Rb2SrCaAs2 (#115); HSE; average electron effective mass: 0.23 m_e
BaSrOTe (#129), 1:1 superlattice; GAM; average electron effective mass: 0.39 m_e
ordered Sn0.25Si0.75 (#122); LMBJ; average electron effective mass: 0.28 m_e
Sr2Li2BiSbTe6 (#2), 2:2 superlattice; r²SCAN; average electron effective mass: 0.21 m_e